Simulation summary

Within r2SCAN+rVV10, the reaction Mg-O + H2 → Mg-H + H-O of one molecule with one Mg-O bond in glassy MgSiO3 (after reaction at a representative 2.03 Å Mg–O bond, attacked Mg with 5 O neighbours, leaving O with 1 Si and 2 Mg at 121°, 124° to the bond) (remark: a learned potential made the glass; other bonds change too) is found to have an interatomic distance from the attacked Mg center to the leaving-group O of 2.70 angstrom, a d(Mg–H) between the attacked atom and the attacking atom from the molecule of 1.84 angstrom, a H(attacking)–H(transferred) distance of 2.34 angstrom and a separation between the departing oxygen and the hydrogen being transferred of 1.03 angstrom.